DFT results

orthorhombic FrCl3 [Pnma] / r2SCAN+rVV10 / energy above the ground-state hull 0.0 meV atom⁻¹ / mass density 4.00 g/cm³ / DFT+SOC formation energy -1.294 eV/atom
monoclinic YB12H12 [C2/c] / r²SCAN / energy above the ground-state hull 0.0 meV atom⁻¹ / cohesive energy 4.55 eV/atom / mass density 1.49 g/cm³
tetragonal V6Au2CN [P4/mmm] / r²SCAN / N 2p orbital occupancy per atom 4.2 / N 2p-band center vs. E_F (occupied states) -6.08 eV
tetragonal Zr5NiZn4 [P4/mmm] / r²SCAN / d_NN(Zr–Ni) 2.80 Å / d_NN(Zr–Zn) 2.87 Å